First-principles data

## diamond cubic Si in Fd-3m, Zn on Si's site next to interstitial Co, charge 0, spin 1/2, about Cs symmetry, nucleus: Co with 1 Zn at 2.40 Å and 9 Si at 2.46 to 2.84 Å, part of the defect and with the most spin
DD-PBE0 on HSE06 geometries results
remark: transition-metal guests' couplings missed their lab check; the ground state is unsure; may be spin-contaminated; the orbital term is left out, and may be large
one-third of the trace of the ⁵⁹Co hyperfine tensor: -176 MHz
anisotropic ⁵⁹Co hyperfine parameter b (A∥ = a + 2b): -32.7 MHz